Within r²SCAN, a neutral Se monovacancy (site 6 of 6) in a sheet of ScBiSb2Se6 (calculated in a cell of 20 atoms) (remark: doubtful) is found to have an E_vac − E_CBM of 4.35 eV.
the (010) orthorhombic Pb3CdSeTe3 surface in Amm2, no. 38 (17.6 Å thick) was studied in r²SCAN, where its E_vac − E_CBM equals 3.80 eV.
the (11-20) rhombohedral Sr2AsCl surface in R-3m, no. 166 (8.9 Å thick) was studied in r2SCAN+SOC, where its E_vac − E_CBM equals 2.27 eV.
Within r²SCAN, the (110) tetragonal stannic sulfide surface in I-42d, no. 122 (8.1 Å thick) is found to have an E_vac − E_CBM of 4.75 eV. Experimentally, SnS2 (P-3m1) has an electron affinity of 4.16 eV (single crystal, 300 K, slight surface contamination, possible band bending, XPS and IPES).
Within TM, a 2D sheet of In4S5Br (far configuration) (remark: doubtful) is found to have an E_vac − E_CBM of 4.29 eV.
Within HSEsol+SOC, the (001) orthorhombic barium strontium sulfide Ba2SrS3 surface in Immm, no. 71 (13.2 Å thick) is found to have an E_vac − E_CBM of 1.44 eV.
Within PBEsol+D3, the (100) orthorhombic Hg4ZnSe2Te3 surface in Imm2, no. 44 (6.6 Å thick) is found to have an E_vac − E_CBM of 3.95 eV.
Within HSE06, the (10-11) rhombohedral calcium titanium trioxide surface in R-3, no. 148 (13.1 Å thick) is found to have an E_vac − E_CBM of 0.95 eV.
A film, in (010) orientation, of La2OS2 (slab thickness of about 8 Å, indexed in the ordered cell, S atoms nearest the surface replaced with Te) was studied in r²SCAN, where its E_vac − E_CBM equals 3.52 eV.
Within LDA, the (001) cubic strontium polonide surface in Fm-3m, no. 225 (6.8 Å thick) is found to have an E_vac − E_CBM of 3.22 eV.
A 2D sheet of monoclinic RhTeBr in P21/m, no. 11 (4-layer stack) was studied in rVV10, where its E_vac − E_CBM equals 5.66 eV.
Within r2SCAN+SOC, the (010) surface of Sc2InN3 in Pmmn (4.5 Å film) is found to have an E_vac − E_CBM of 2.28 eV.
Within sX-LDA, the (001) monoclinic potassium iododichloride surface in C2/c, no. 15 (8.7 Å thick) is found to have an E_vac − E_CBM of 3.87 eV.
Within HSE12, the (110) orthorhombic strontium tin sulfide SrSnS2 surface in Pmn21, no. 31 (11.7 Å thick) is found to have an E_vac − E_CBM of 2.36 eV.
Within HISS, Zn substituting for Ga (next to 1 In, 1 S and 2 Se) in a sheet of In3GaSe3S (1 in 4) is found to have an E_vac − E_CBM of 5.45 eV.
Within GGA-PBEsol, the (11-20) hexagonal strontium palladium telluride SrPdTe surface in P-6m2, no. 187 (4.6 Å thick) is found to have an E_vac − E_CBM of 2.78 eV.
the (100) tetragonal MgZn2SSe2 surface in I-4m2, no. 119 (6.0 Å thick) was studied in HSE03, where its E_vac − E_CBM equals 3.35 eV.
the (010) monoclinic magnesium mercury sulfide MgHgS2 surface in Cm, no. 8 (9.4 Å thick) was studied in LDA (remark: doubtful: the cell's symmetry or starting geometry may have kept it from a lower structure), where its E_vac − E_CBM equals 4.60 eV.
Within r²SCAN, a film, in (010) orientation, of sodium metagallate (t ≈ 7 Å, outermost Na atoms replaced with K) is found to have an E_vac − E_CBM of 2.07 eV.
Within HSE06+D3, a 2D sheet of monoclinic ScSbSeTe2 in C2/m, no. 12 (1L) is found to have an E_vac − E_CBM of 4.00 eV.
The (001) surface of HgP2 in P43212 (9.8 Å film) was studied in HISS, where its E_vac − E_CBM equals 3.19 eV.
Within GGA-PBEsol, the (11-20) surface of K6O2Se in P-31m (6.9 Å film) is found to have an E_vac − E_CBM of 1.21 eV.
A 2D sheet of monoclinic Pt3TeS2Se3 in Cm, no. 8 (2-layer stack) was studied in HSE06+D3(BJ) (remark: doubtful), where its E_vac − E_CBM equals 4.08 eV.
Within HSE12, Co at the Fe position in a sheet of yttrium iron fluoride YFeF6 (doped with 25% cobalt) is found to have an E_vac − E_CBM of 5.53 eV.
A 2D sheet of trigonal SnZnSSe in P3m1, no. 156 (1L) was studied in rVV10 (remark: doubtful), where its E_vac − E_CBM equals 4.19 eV.
Within GGA-PBEsol, the (11-20) hexagonal silver gold aluminum oxide AgAuAl2O4 surface in P-6m2, no. 187 (5.8 Å thick) is found to have an E_vac − E_CBM of 3.92 eV.
Within HSE06, the (001) monoclinic Hg3ZrSe2Br6 surface in P21/c, no. 14 (6.8 Å thick) is found to have an E_vac − E_CBM of 3.56 eV.
The (311) surface of K2Pt in Fm-3m (11.3 Å film) was studied in HISS, where its E_vac − E_CBM equals 2.04 eV.
Within r2SCAN+D4, the (110) tetragonal Cd2OSe surface in I-42d, no. 122 (3.9 Å thick) is found to have an E_vac − E_CBM of 3.93 eV.
The (001) surface of CoGeTe in Pbca (16.5 Å film) was studied in GGA-PBEsol, where its E_vac − E_CBM equals 4.73 eV.
the (11-20) rhombohedral copper aluminum fluoride CuAlF6 surface in R-3, no. 148 (9.7 Å thick) was studied in r²SCAN, where its E_vac − E_CBM equals 9.77 eV.
A (001) film of Ca2CdO3 (about 10 Å thick ({110} on the underlying cubic axes)) was studied in HSEsol, where its E_vac − E_CBM equals 1.56 eV.